Calculated properties

r2SCAN gives RuNi3Ti3Al in R3m a ΔHf of -0.3 eV per atom. PBEsol+D3(BJ) gives MgCd3S2Se2 in R3m a ΔHf of -0.8 eV per atom. PBEsol+DMFT gives Co2CuIn4 in C2/m (constrained to the Co2CuAl4 lattice) a maximum long-time d-shell magnetic moment in the paramagnetic phase of 0.320 μ_B, a largest equal-time local magnetic moment of any d shell of 1.349 μ_B and a quasiparticle mass enhancement of 1.530. BEEF-vdW predicts that Mn3Fe3Co2Ni2 in P4mm (remark: doubtful) has a density of states within about 0.2 eV of the Fermi energy of 1.264 states/eV per atom, a degree of spin polarisation around EF of 0.57 % and a largest local magnetic moment (spin contribution) of 2.625 μ_B. EAM (force field) gives Ta2Mo5Co in Pmmm a V/N of 16 Å³/atom. LDA predicts that Bi6TeO12 in R-3 has a directionally averaged hole effective mass (harmonic mean) of 1.320 m_e. TM predicts that InGa3Al4As8 in C2 (remark: doubtful: it includes the strain energy of another functional's geometry) has a ΔHf of -0.3 eV per atom. PBEsol predicts that Ti6In6P2N in C2/m has a V/N of 18 Å³/atom.